DFT results

compound, system, functional, remark, result
amorphous InGaZnO4 (a-InGaZnO4), "O atom (bonded to 1 In, 1 Ga and 1 Zn; 2.93 Å from the defect) at interstitial H (charge -1; as H on metal; nearest metals In at 1.9 Å, In at 2.0 Å, Zn at 3.3 Å, Zn at 3.3 Å and Ga at 3.3 Å)", r²SCAN, such values missed their lab check; a learned potential made the glass; usually not the lowest form at this charge, quadrupole coupling C_Q of ¹⁷O 5.26 MHz; field-gradient asymmetry η 0.50
surface reaction SiH2I2_ads → SiH2I_ads + I_ads on single-crystal Mo(110), -, r2SCAN+rVV10//rev-vdW-DF2, "the same calculation in rev-vdW-DF2 missed its lab check; it probably has a faster way to split; no saddle, as the path falls straight to the products; a reactant or product has no intact minimum; further bonds break past the saddle", energy of the proposed path's top relative to the gas-phase reactant -4.26 eV
alpha-quartz silica, "interstitial gold, q = +2, S = 1/2, approximately C2 symmetry", DD-PBE0 on HSE06 geometries, -, net spin on all the Au atoms 0.67 electrons; net spin on all the O atoms 0.34 electrons; net spin on all the Si atoms -0.01 electrons
Mg impurity at the (11-21) symmetric tilt boundary with [1-100] tilt axis in hexagonal close-packed Ru, solute coverage of one atom per 0.84 nm², PBEsol, only its sign in r2SCAN was checked against measurements, Rice-Wang change in the work of separation per solute atom (negative if embrittling) (solute left where the cleavage finds it) -1.31 eV
OH-terminated amorphous HfO2 (6.7 OH nm⁻²), "reaction [C5H7O2]* + Hf(NEtMe)4 → NEtMe* + [C5H7O2]Hf(NEtMe)3* (Hf(NEtMe)4 = tetrakis(ethylmethylamido)hafnium) at a full inhibitor layer of acetylacetone (enol) (bound by Hacac + OH* → C5H7O2* + H2O; 3.3 per nm²), 1.19 nm² periodic slab, gas held at 10 Pa", transition-state theory on ωB97M-V//r2SCAN+rVV10, not checked against measurements; a higher saddle may lie on the way; an unconfirmed saddle; crowded by its periodic images; one patch of a glass that a learned potential made; with estimated vibrations, log10 of the rate constant of the reaction from the adsorbed state in s⁻¹ (250 °C) -12.4
sapphire (alumina), "defect pair of interstitial hydrogen and a hafnium dopant on an aluminum site, charge 0, C3 symmetry, local vibrational mode: the highest of 2, mainly a stretch of Hf-H", r²SCAN, -, isotope shift of the harmonic wavenumber (D in place of the defect's H) -677.8 cm-1; harmonic H/D wavenumber ratio (D in place of the defect's H) 1.406
the gas-phase dissociation Hf(NH2)(NMe2)⁺ → Hf(NMe2) + NH2⁺, -, ωB97M-V//ωB97X-D3(BJ), not checked against measurements, dissociation energy at 0 K 9.40 eV
amorphous In2O3 (a-In2O3), "O atom (bonded to 4 In; 2.78 Å from the defect) at interstitial H (charge +1; as a hydroxyl; nearest metals In at 2.5 Å, In at 2.6 Å, In at 2.7 Å, In at 2.7 Å and In at 2.7 Å)", LAK on r2SCAN geometries, such values missed their lab check; a learned potential made the glass, quadrupole coupling C_Q of ¹⁷O -2.63 MHz
amorphous In-Ga-Zn-O (In:Ga:Zn = 1:1:2), "O atom (bonded to 2 In and 2 Zn; 3.40 Å from the defect) at an O vacancy holding one H (charge -1; as H on metal; the missing O was bonded to 3 In and 1 Zn; nearest metals Zn at 1.9 Å, In at 2.2 Å, In at 2.6 Å, In at 3.1 Å and Zn at 3.7 Å)", HSE06 on r2SCAN geometries, "such values missed their lab check; a learned potential made the glass; metals trap two of the electrons, and in HSE06 such forms are almost never as stable as charge +1; includes a lasting rearrangement of the glass; the sign means little, as η is near 1", quadrupole coupling C_Q of ¹⁷O 1.62 MHz
reaction Ni(tmeda)Cl2* + BH2* → Ni(tmeda)Cl* + BH2Cl* on Ni(111), tmeda: tetramethylethylenediamine, harmonic transition-state theory on RPBE//rev-vdW-DF2, "the path may rise further; the barrier may be far too high, as the path may not begin at the reactant's lowest pose; only an estimate, as no saddle converged", "log10 of the forward rate constant in s⁻¹ (200 °C, per site at unit coverages) 9.7; log10 of the forward rate constant in s⁻¹ (300 °C, per site at unit coverages) 10.1; log10 of the forward rate constant in s⁻¹ (400 °C, per site at unit coverages) 10.4; log10 of the backward rate constant in s⁻¹ (300 °C, per site at unit coverages) 4.8"
reaction Ni(CH3C(O)CC(CH3)O)(acac)* → Ni(acac)* + CH3C(O)CC(CH3)O* on Al/Ni-terminated NiAl(110), acac: acetylacetonate, rev-vdW-DF2, this method missed its lab check; no saddle was found on the path, energy of the proposed path's top above the adsorbed reactant 0.25 eV
pristine W(110), "reaction Hf(NMe2)4 → Hf(NMe2)3* + NMe2* (Hf(NMe2)4 = tetrakis(dimethylamido)hafnium) at a full inhibitor layer of butyl(dimethylamino)dimethylsilane (bound by SiMe2(nBu)(NMe2) → SiC8H20N* + ½ H2; 2.0 per nm²), 1.48 nm² periodic slab, gas held at 10 Pa", transition-state theory on optB88-vdW//r2SCAN+rVV10, "not checked against measurements; a product has no bond to the surface, and might desorb; the product can fall back, so it assumes a further step that takes 1 s; with estimated vibrations", "log10 of the net rate per site in s⁻¹, ignoring competing reactions (150 °C) -26.7; log10 of the net rate per site in s⁻¹, ignoring competing reactions (250 °C) -24.7; log10 of the net rate per site in s⁻¹, ignoring competing reactions (350 °C) -23.8"